r2SCAN predicts that chalcopyrite LiGaTe2 (I-42d) (face: (2 1 1)) has a {211} Wulff area fraction of 0.0 %.